Computed values

triclinic BeBaSi$_2$Te$_6$ (space group P1) (element: Ba) was studied in PBEsol, harmonic, where its Ba RMS thermal displacement per Cartesian direction at 298 K from PBEsol equals 0.178 Å.
tetragonal BaLi$_4$Te$_3$ (space group P4/mmm) (element: Ba) was studied in PBEsol, harmonic, where its Ba RMS thermal displacement per Cartesian direction at 298 K from PBEsol equals 0.145 Å.